formula; method; Hirshfeld atomic charge of rhodium in product 1 [e]; length of the new hydrogen–fluorine bond in the second reaction product [Å]; H–F Mayer bond order in the second product (new bond)
RhF5 + HF abstraction channel of the gas-phase H + RhF6 reaction; ωB97X-D3(BJ); 0.99; 0.93; 0.97